First-principles data

La2PtCuGe2 (space group P-6m2) by r²SCAN → formation energy -0.96 eV per atom